| formula | symmetry | functional | direct-transition absorption coefficient α(589 nm) [per μm] |
|---|---|---|---|
| SrSbS2F | P4/nmm | r2SCAN+rVV10 shifted to the HSE06 gap | 60 |
| Ba2Cu3O6 | P2/m | r2SCAN shifted to the HSE06 gap | 46 |